We ran r2SCAN meta-GGA on Sn₂CuCa in Cmcm and found that its imaginary dielectric function ε_2 (interband only) at 0.5 eV is 24, its imaginary dielectric function ε_2 (interband only) at 0.75 eV is 17, its imaginary dielectric function ε_2 (interband only) at 1 eV is 13, its imaginary dielectric function ε_2 (interband only) at 1.25 eV is 20, its imaginary dielectric function ε_2 (interband only) at 1.5 eV is 19 and its imaginary dielectric function ε_2 (interband only) at 2 eV is 18.

When PbLi₂GeTe₄ in Cm is calculated with r²SCAN+rVV10 shifted to the HSE06 gap, the long-wavelength refractive index is 3.12, the ε_∞ is 9.72, the index of refraction n for 589 nm light is 4.07, the long-wavelength birefringence is 0.198, the birefringence at a wavelength of 589 nm is 0.499 and the lowest photon energy with direct absorption coefficient α_dir ≥ 1 μm⁻¹ is 1.64 eV.

We ran r2SCAN meta-GGA on Pt₆RhBa₃B₂ in R3̄m and found that its mean Ba Bader volume is 21.8 Å^3, its mean Rh Bader volume is 20.9 Å^3, its mean Pt Bader volume is 20.2 Å^3 and its mean B Bader volume is 6.6 Å^3.

When Ti₄ZnN₂S in P6̄m2 is calculated with r2SCAN meta-GGA, the reflectivity (450 nm) is 52 %, the reflectivity (550 nm) is 54 %, the reflectivity (633 nm) is 53 % and the reflectivity (650 nm) is 53 %.

We ran HSE06 hybrid DFT on IrRhCl₆ in C2 and found that its theoretical E_gap is 2.75 eV.

When MgFe6Ga6 in Immm is calculated with r2SCAN meta-GGA, the maximum spin moment within an atomic sphere is 2.44 μ_B and the min E(other magnetic orders) − min E(altermagnetic orders) is -106 meV per magnetic atom.

We ran r2SCAN meta-GGA on La2MgNi3Sb4 in P-4m2 and found that its mean imaginary part of the interband dielectric function from 800 to 2500 nm is 25.

We ran r²SCAN+rVV10 on C5H13N3O4S in P-1 and found that its electron effective mass for density of states calculations is 6.7 m_0, its effective density of states in the conduction band at 300 K is 4.3e+20 cm^-3, its energy separation between the two lowest conduction bands is 0.37 eV, its m_h is 7.7 m_0, its valence band DOS mass is 10 m_0 and its effective DOS N_v (T = 300 K) is 7.9e+20 cm^-3.

We ran r²SCAN+rVV10 on CsInP2S7 in C2 and found that its effective mass of electrons along the crystallographic b axis is 1.3 m_0, its electron effective mass along [100] is 1.7 m_0 and its out-of-plane (⊥ ab) electron effective mass m* is 3.1 m_0.

We ran r2SCAN meta-GGA on InCa₂S₄ in P1̄ and found that its energy separation between the two highest valence bands is 0.00 eV.

We ran r²SCAN shifted to the HSE06 gap on BaSr5O6 in C2/m and found that its lowest photon energy with direct absorption coefficient α_dir ≥ 1 μm⁻¹ is 4.52 eV, its theoretical excess of the optical onset over the energy gap is 0.08 eV, its lowest photon energy with direct absorption coefficient α_dir ≥ 10 μm⁻¹ is 5.09 eV, its α_dir(589 nm) is 0.00 per μm and its ideal PCE at 0.5 μm absorber thickness (direct transitions only) is 0.0 %.

We ran r2SCAN meta-GGA on Ni₆BaAs₂ in P4/mmm and found that its mean Ba Bader volume is 25.8 Å^3, its mean Ni Bader volume is 11.9 Å^3 and its mean As Bader volume is 22.4 Å^3.